{"compound": "gaseous PMe2(NHtBu)", "method": "PBE0-D3(BJ)", "minimum P-C distance from the central atom to a ligand [Å]": 1.833, "r_max(P–C), central atom to ligand [Å]": 1.843, "P-N bond length (central atom to ligand) [Å]": 1.703, "IAO partial charge of the central P atom [e]": 0.71, "Bader charge of the central P atom [e]": 1.78}
{"compound": "gaseous PMe2Et", "method": "PBE0-D3(BJ)", "minimum P-C distance from the central atom to a ligand [Å]": 1.840, "r_max(P–C), central atom to ligand [Å]": 1.847, "IAO partial charge of the central P atom [e]": 0.56, "Bader charge of the central P atom [e]": 1.53}